{"compound": "(0001)-oriented wurtzite Al0.67Sc0.33N between shorted (111)-oriented platinum electrodes", "system": "8 cation planes thick, ordered alloy with zigzag chains of the rarer cation, fcc Pt strained to fit the film, abrupt single-domain model, with 1/3 N removed for each outermost cation at its top interface", "method": "r2SCAN+rVV10", "remark": "not checked against measurements", "Δ[(φn,top + φn,bottom)/2] between polarization states (up − down) [eV]": -0.95, "energy per unit area for upward polarization relative to downward [J m-2]": 0.58, "V_top for equally stable P↑ and P↓ states (first order) [V]": -0.29}
{"compound": "short-circuited Ru(0001)/Pca2_1-Hf0.5Zr0.5O2(111)/Ru(0001) heterostructure", "system": "6 cation planes thick, ordered alloy, hcp Ru strained to fit the film, abrupt single-domain model, polarization counted from cubic fluorite, with Ta in place of all the outermost cations and 1/2 O added for each outermost cation at its top interface", "method": "RPBE on r2SCAN+rVV10 geometries", "remark": "not checked against measurements", "Δ[(φn,top + φn,bottom)/2] between polarization states (up − down) [eV]": -0.12, "energy per unit area for upward polarization relative to downward [J m-2]": -0.47}